First-principles data

An O atom (bonded to 4 In at 2.14 to 2.29 Å) (the lower in coupling of 2 such) in amorphous In<sub>2</sub>O<sub>3</sub> (quenched sample no. 5, free of defects) was studied in DFT (r2SCAN) (remark: such values missed their lab check; a learned potential made the glass), where its ¹⁷O C_Q equals -0.53 MHz and its asymmetry parameter of the nuclear quadrupole interaction equals 0.40. An O atom (bonded to 4 Zn; 3.80 Å from the defect) at interstitial H (charge +1; as a hydroxyl; nearest metals Ga at 2.4 Å, In at 2.5 Å, Zn at 2.6 Å, Zn at 2.7 Å and In at 3.2 Å) in amorphous multicomponent oxide with In, Ga and Zn cations in a mole ratio of 2:1:3 was studied in DFT (r2SCAN) (remark: such values missed their lab check; a learned potential made the glass; includes a lasting rearrangement of the glass), where its ¹⁷O C_Q equals -1.53 MHz and its asymmetry parameter of the nuclear quadrupole interaction equals 0.88. An O atom (bonded to 1 In and 2 Ga; 2.75 Å from the defect) at interstitial H (charge -1; as a hydroxyl; nearest metals Ga at 2.5 Å, Ga at 2.6 Å, In at 2.9 Å, In at 3.1 Å and Ga at 3.3 Å) in amorphous indium gallium oxide with an atomic In:Ga ratio of 1:2 was studied in DFT (r2SCAN) (remark: such values missed their lab check; a learned potential made the glass; it may ionize in a larger cell; metals trap two of the electrons, and in HSE06 such forms are almost never as stable as charge +1), where its ¹⁷O C_Q equals 5.60 MHz and its asymmetry parameter of the nuclear quadrupole interaction equals 0.69. Within HSE06 on r2SCAN geometries, an O atom (bonded to 1 In and 2 Ga; 3.09 Å from the defect) at an O vacancy (charge +2; the missing O was bonded to 1 In, 1 Ga and 1 Zn; nearest metals Zn at 1.7 Å, Ga at 1.9 Å, In at 2.3 Å, Ga at 3.5 Å and Ga at 3.8 Å) in amorphous multicomponent oxide with In, Ga and Zn cations in a mole ratio of 2:3:1 (remark: such values missed their lab check; a learned potential made the glass) is found to have a ¹⁷O C_Q of 6.07 MHz. An O atom (bonded to 1 In and 2 Zn; 3.78 Å from the defect) at interstitial H (charge +1; as a hydroxyl; nearest metals Ga at 2.4 Å, Zn at 2.4 Å, Zn at 2.6 Å, In at 2.6 Å and In at 2.7 Å) in amorphous multicomponent oxide with In, Ga and Zn cations in a mole ratio of 3:2:1 was studied in DFT (r2SCAN) (remark: such values missed their lab check; a learned potential made the glass), where its ¹⁷O C_Q equals 6.46 MHz and its asymmetry parameter of the nuclear quadrupole interaction equals 0.47. Within HSE06 on r2SCAN geometries, an O atom (bonded to 1 In and 2 Ga; 3.30 Å from the defect) at an O vacancy (charge 0; the missing O was bonded to 2 In and 1 Ga; nearest metals Ga at 1.6 Å, In at 1.9 Å, In at 2.6 Å, Ga at 3.1 Å and In at 3.6 Å) in amorphous indium gallium oxide with an atomic In:Ga ratio of 2:1 (remark: such values missed their lab check; a learned potential made the glass) is found to have a ¹⁷O C_Q of 5.19 MHz. An O atom (bonded to 2 Ga and 1 Zn at 1.84 to 2.03 Å) in amorphous gallium zinc oxide with an atomic Ga:Zn ratio of 5:1 (quenched sample no. 7, free of defects) was studied in HSE06 on r2SCAN geometries (remark: such values missed their lab check; a learned potential made the glass), where its ¹⁷O C_Q equals -5.66 MHz. An O atom (bonded to 2 Ga; 3.57 Å from the defect) at interstitial H (charge +1; as a hydroxyl; nearest metals Ga at 2.5 Å, In at 2.6 Å, Ga at 2.6 Å, Ga at 2.7 Å and In at 2.8 Å) in amorphous indium gallium oxide with an atomic In:Ga ratio of 1:5 was studied in HSE06 on r2SCAN geometries (remark: such values missed their lab check; a learned potential made the glass; the sign means little, as η is near 1), where its ¹⁷O C_Q equals -5.09 MHz. Within HSE06 on r2SCAN geometries, an O atom (bonded to 1 In, 1 Ga and 1 Zn; 2.98 Å from the defect) at interstitial H (charge +1; as a hydroxyl; nearest metals Zn at 2.6 Å, In at 2.6 Å, In at 2.7 Å, Zn at 2.9 Å and Ga at 3.2 Å) in amorphous InGaZnO4 (cooled at 270 K/ps) (remark: such values missed their lab check; a learned potential made the glass; includes a lasting rearrangement of the glass) is found to have a ¹⁷O C_Q of 3.52 MHz. An O atom (bonded to 1 In, 1 Ga and 1 Zn; 3.73 Å from the defect) at an O vacancy (charge 0; the missing O was bonded to 1 In and 2 Ga; nearest metals Ga at 1.8 Å, In at 1.8 Å, Ga at 2.6 Å, Ga at 3.3 Å and Ga at 3.3 Å) in amorphous multicomponent oxide with In, Ga and Zn cations in a mole ratio of 1:4:1 was studied in HSE06 on r2SCAN geometries (remark: such values missed their lab check; a learned potential made the glass), where its ¹⁷O C_Q equals -4.06 MHz. Within HSE06 on r2SCAN geometries, an O atom (bonded to 2 In and 1 Ga; 3.16 Å from the defect) at an O vacancy (charge +2; the missing O was bonded to 4 In; nearest metals In at 2.1 Å, In at 2.2 Å, In at 2.2 Å, In at 2.2 Å and Ga at 3.4 Å) in amorphous indium gallium oxide with an atomic In:Ga ratio of 1:1 (remark: such values missed their lab check; a learned potential made the glass) is found to have a ¹⁷O C_Q of 5.55 MHz. Within DFT (r2SCAN), an O atom (neighbours Zn at 1.89 Å (which has 4 O), Zn at 2.01 Å (4 O), Zn at 2.02 Å (4 O), In at 2.31 Å (5 O); 3.3 Å from the defect) at an O vacancy (charge +2; the missing O was bonded to 2 In and 2 Zn; nearest metals In at 2.1 Å, Zn at 2.4 Å, In at 2.5 Å, Zn at 2.7 Å and Zn at 2.9 Å) in amorphous multicomponent oxide with In, Ga and Zn cations in a mole ratio of 5:1:3 (remark: such values missed their lab check; a learned potential made the glass; includes a lasting rearrangement of the glass) is found to have a ¹⁷O C_Q of 4.26 MHz and an asymmetry parameter of the nuclear quadrupole interaction of 0.64. An O atom (bonded to 4 Zn at 1.95 to 2.03 Å) in amorphous gallium zinc oxide with an atomic Ga:Zn ratio of 1:2 (quenched sample no. 6, free of defects) was studied in HSE06 on r2SCAN geometries (remark: such values missed their lab check; a learned potential made the glass), where its ¹⁷O C_Q equals -1.56 MHz. An O atom (bonded to 2 In and 1 Zn; to 2 In and 2 Zn without the defect; 2.19 Å from the defect) at an O vacancy (charge +2; the missing O was bonded to 2 In and 2 Zn; nearest metals In at 2.4 Å, In at 2.5 Å, Zn at 2.5 Å, Zn at 2.9 Å and Zn at 2.9 Å) in amorphous indium zinc oxide with an atomic In:Zn ratio of 1:3 was studied in LAK on r2SCAN geometries (remark: such values missed their lab check; a learned potential made the glass), where its ¹⁷O C_Q equals 4.41 MHz. Within HSE06 on r2SCAN geometries, an O atom (bonded to 4 In; 2.89 Å from the defect) at interstitial H (charge -1; as H on metal; nearest metals In at 1.9 Å, In at 1.9 Å, In at 2.5 Å, In at 3.1 Å and In at 3.4 Å) in amorphous In-Zn oxide (In:Zn = 2:1) (remark: such values missed their lab check; a learned potential made the glass; the structure isn't a minimum in HSE06; usually not the lowest form at this charge; includes a lasting rearrangement of the glass) is found to have a ¹⁷O C_Q of -2.19 MHz. An O atom (bonded to 3 In and 1 Ga; 3.37 Å from the defect) at an O vacancy holding one H (charge +1; as H on metal; the missing O was bonded to 3 In and 1 Ga; nearest metals Ga at 1.8 Å, In at 2.2 Å, In at 2.3 Å, In at 2.8 Å and Ga at 3.4 Å) in amorphous indium gallium oxide with an atomic In:Ga ratio of 3:1 was studied in LAK on r2SCAN geometries (remark: such values missed their lab check; a learned potential made the glass), where its ¹⁷O C_Q equals -3.07 MHz.